Computed values

PBE gives a Pt2BeZn(1 0 0) slab (Fm-3m) a work function φ of 4.29 eV.
r2SCAN predicts that an YbNi2B2C(1 1 2) slab (I4/mmm) (without spin polarization) has a work function φ of 4.18 eV.